Neutral hydrogen in an interstitial position in orthorhombic TiCs2P2 (Ibam, orthorhombic) (30-atom supercell, elemental reference states) was studied in DFT-r2SCAN, where its formation energy equals 0.48 eV.
monoclinic Lu3Li3SeS5 (Cm, monoclinic) was studied in r2SCAN+rVV10, where its hole mass (harmonic mean over directions) equals 0.826 m_e and its energy of mixing from LiLuS2 and LiLuSe2 in the R-3m structure equals 3.623 meV/atom.